[LAK on r²SCAN geometries] non-crystalline Ga-Zn oxide of metal composition Ga:Zn = 1:2, Zn atom (neighbours O at 1.86 and 1.98 Å; nearest metal Zn at 2.69 Å; 4.74 Å from the defect) with the most spin in its sphere at an O vacancy holding one H (charge 0; as H on metal; the missing O was bonded to 1 Ga and 2 Zn; nearest metals Ga at 1.8 Å, Zn at 1.9 Å, Zn at 2.1 Å, Zn at 3.0 Å and Ga at 3.4 Å) (remark: not checked against measurements; a learned potential made the glass; the isotropic part lacks core polarization; this form is never the stable one in HSE06): ⁶⁷Zn Fermi contact coupling constant = 556 MHz, ⁶⁷Zn hyperfine coupling Axx (smallest-magnitude principal value) = 542 MHz, intermediate-magnitude ⁶⁷Zn A-tensor principal component = 545 MHz, ⁶⁷Zn hyperfine principal value (largest in magnitude) = 580 MHz
[HSE06 on r²SCAN geometries] amorphous InGaZnO4 (cooled at 270 K/ps), Zn atom (neighbours O at 1.83, 1.86 and 2.00 Å; nearest metal Ga at 3.02 Å; 4.0 Å from the defect) at an O vacancy (charge +1; the missing O was bonded to 1 Ga and 2 Zn; nearest metals Ga at 1.6 Å, Zn at 2.0 Å, Zn at 2.4 Å, Ga at 2.7 Å and Ga at 2.7 Å) (remark: not checked against measurements; a learned potential made the glass; the isotropic part lacks core polarization; this form is never the stable one in HSE06): ⁶⁷Zn Fermi contact coupling constant = 20.4 MHz, ⁶⁷Zn hyperfine coupling Axx (smallest-magnitude principal value) = 19.9 MHz, intermediate-magnitude ⁶⁷Zn A-tensor principal component = 20.2 MHz, ⁶⁷Zn hyperfine principal value (largest in magnitude) = 21.1 MHz
[LAK on r²SCAN geometries] non-crystalline Ga-Zn oxide of metal composition Ga:Zn = 1:5, Zn atom (neighbours O at 1.93, 1.96, 2.00 and 2.03 Å; nearest metal Zn at 2.91 Å; 5.93 Å from the defect) at an O vacancy holding one H (charge 0; as H on metal; the missing O was bonded to 1 Ga and 2 Zn; nearest metals Ga at 1.6 Å, Zn at 2.1 Å, Zn at 2.9 Å, Zn at 3.1 Å and Zn at 3.5 Å) (remark: not checked against measurements; a learned potential made the glass; the isotropic part lacks core polarization; this form is never the stable one in HSE06): ⁶⁷Zn Fermi contact coupling constant = 6.1 MHz, ⁶⁷Zn hyperfine coupling Axx (smallest-magnitude principal value) = 5.7 MHz, intermediate-magnitude ⁶⁷Zn A-tensor principal component = 5.9 MHz, ⁶⁷Zn hyperfine principal value (largest in magnitude) = 6.7 MHz
[r2SCAN] a-InGaZnO (In:Ga:Zn = 1:3:2), Zn atom (neighbours O at 1.99, 1.99, 1.99 and 2.01 Å; nearest metal Zn at 2.86 Å; 3.8 Å from the defect) at an O vacancy (charge +1; the missing O was bonded to 2 Ga and 1 Zn; nearest metals Ga at 1.6 Å, Ga at 1.9 Å, Zn at 2.1 Å, Zn at 3.8 Å and Ga at 3.8 Å) (remark: not checked against measurements; a learned potential made the glass; the isotropic part lacks core polarization; this form is never the stable one in HSE06): ⁶⁷Zn Fermi contact coupling constant = 18.1 MHz, ⁶⁷Zn hyperfine coupling Axx (smallest-magnitude principal value) = 16.6 MHz, intermediate-magnitude ⁶⁷Zn A-tensor principal component = 17.1 MHz, ⁶⁷Zn hyperfine principal value (largest in magnitude) = 20.6 MHz
[r2SCAN] a-InGaZnO (In:Ga:Zn = 1:1:4), Zn atom (neighbours O at 1.98, 2.08, 2.09 and 2.16 Å; nearest metal Zn at 2.75 Å; 1.79 Å from the defect) at an O vacancy (charge +1; the missing O was bonded to 2 Ga and 1 Zn; nearest metals Ga at 1.6 Å, Zn at 1.8 Å, Ga at 2.0 Å, Ga at 3.3 Å and Ga at 3.4 Å) (remark: not checked against measurements; a learned potential made the glass; it may ionize in a larger cell; the isotropic part lacks core polarization; this form is never the stable one in HSE06): ⁶⁷Zn Fermi contact coupling constant = 86.0 MHz, ⁶⁷Zn hyperfine coupling Axx (smallest-magnitude principal value) = 79.0 MHz, intermediate-magnitude ⁶⁷Zn A-tensor principal component = 84.0 MHz, ⁶⁷Zn hyperfine principal value (largest in magnitude) = 94.0 MHz
[HSE06 on r²SCAN geometries] a-InGaZnO (In:Ga:Zn = 1:3:6), Zn atom (neighbours O at 1.95, 1.96 and 2.20 Å; nearest metal Zn at 2.72 Å; 1.81 Å from the defect) with the most spin in its sphere at an O vacancy (charge +1; the missing O was bonded to 1 Ga and 3 Zn; nearest metals Zn at 1.8 Å, Zn at 2.1 Å, Zn at 2.3 Å, Ga at 2.7 Å and Zn at 2.9 Å) (remark: not checked against measurements; a learned potential made the glass; the isotropic part lacks core polarization; this form is never the stable one in HSE06): ⁶⁷Zn Fermi contact coupling constant = 373 MHz, ⁶⁷Zn hyperfine coupling Axx (smallest-magnitude principal value) = 361 MHz, intermediate-magnitude ⁶⁷Zn A-tensor principal component = 364 MHz, ⁶⁷Zn hyperfine principal value (largest in magnitude) = 396 MHz
[LAK on r²SCAN geometries] non-crystalline In-Zn oxide of metal composition In:Zn = 1:3, Zn atom (neighbours O at 2.02, 2.05, 2.06 and 2.24 Å; H at 1.76 Å; nearest metal Zn at 2.76 Å; 1.76 Å from the defect) at interstitial H (charge 0; as H on metal; nearest metals Zn at 1.7 Å, Zn at 1.8 Å, Zn at 2.5 Å, Zn at 2.8 Å and Zn at 2.8 Å) (remark: a learned potential made the glass; the structure isn't a minimum in HSE06; the isotropic part lacks core polarization; this form is never the stable one in HSE06): ⁶⁷Zn Fermi contact coupling constant = -34.4 MHz, ⁶⁷Zn hyperfine coupling Axx (smallest-magnitude principal value) = -17.9 MHz, intermediate-magnitude ⁶⁷Zn A-tensor principal component = -38.3 MHz, ⁶⁷Zn hyperfine principal value (largest in magnitude) = -47.0 MHz
[HSE06 on r²SCAN geometries] a-InGaZnO (In:Ga:Zn = 1:2:1), Zn atom (neighbours O at 1.88, 1.93 and 1.93 Å; nearest metal Ga at 3.09 Å; 2.0 Å from the defect) at an O vacancy (charge +1; the missing O was bonded to 1 In, 1 Ga and 1 Zn; nearest metals Ga at 2.0 Å, Zn at 2.0 Å, In at 2.9 Å, Ga at 3.1 Å and Ga at 3.2 Å) (remark: not checked against measurements; a learned potential made the glass; the isotropic part lacks core polarization; this form is never the stable one in HSE06): ⁶⁷Zn Fermi contact coupling constant = 103 MHz, ⁶⁷Zn hyperfine coupling Axx (smallest-magnitude principal value) = 96.0 MHz, intermediate-magnitude ⁶⁷Zn A-tensor principal component = 97.0 MHz, ⁶⁷Zn hyperfine principal value (largest in magnitude) = 117 MHz